{"formula": "MgSnTeO6", "sg": "P312", "xc": "DFT-r2SCAN", "V/N [Å3/atom]": 11.0}